Simulation summary

Al4P2S3 [Cmc2_1] was studied in r²SCAN, where its effective mass of electrons equals 0.82 m_e.
Within HSE06, MgO4Sc2 [Imma] is found to have a calculated Eg of 6.04 eV.